DFT results

[BEEF-vdW] LaZnPO(100) surface (#129), 12.0 Å thin film: conduction band minimum below the vacuum level = 2.9 eV
[DFT-r2SCAN] AcOH(110) surface (#216), 10.3 Å thin film: conduction band minimum below the vacuum level = 0.6 eV